Simulation summary

Within r2SCAN, Pd4Pt3Cu4 (space group C2/m) is found to have a centre of the filled Cu d states of -2.24 eV. intermetallic Pt2CuCd (space group #123) was studied in r2SCAN, where its centre of the filled Cu d states equals -2.32 eV. Within r2SCAN, intermetallic Rh2CuPb (space group #225) is found to have a centre of the filled Cu d states of -2.31 eV.